| Crystal | Space group | Case | Theory | Lowest zone-center optical phonon frequency (negative if imaginary) [cm^-1] |
|---|---|---|---|---|
| monoclinic ordered Ge0.625Si0.375 | Pm, #6 | - | MACE-MPA-0 (machine-learned potential) | 77.70 |
| NiTe | R-3m | +1% uniaxial strain along [1-100] | rVV10 | 73.09 |